We ran rev-vdW-DF2 on CH3CHCH2 on Rh(211) (remark: this method missed its lab check on binding energies) and found that its Gibbs free energy change on adsorption (harmonic) at 200 °C and 10 Pa is -0.42 eV, its Gibbs free energy change on adsorption (harmonic) at 300 °C and 10 Pa is -0.16 eV and its Gibbs free energy change on adsorption (harmonic) at 400 °C and 10 Pa is 0.10 eV.